DFT results

Calculations on Zr(C₂O₄)(OH)₂ in C2/c, No. 15 (at T = 300 K) with r²SCAN yield a lattice thermal conductivity within one 100 nm grain (a) of 6.9 W/(m K), a lattice thermal conductivity within one 100 nm grain (b) of 2.0 W/(m K) and a lattice thermal conductivity within one 100 nm grain (c) of 4.6 W/(m K).

Calculations on CaS₂C₂N₂ in C2/c, No. 15 (at T = 300 K) with r²SCAN yield a lattice thermal conductivity within one 100 nm grain (a) of 1.2 W/(m K) and a lattice thermal conductivity within one 100 nm grain (c) of 1.7 W/(m K).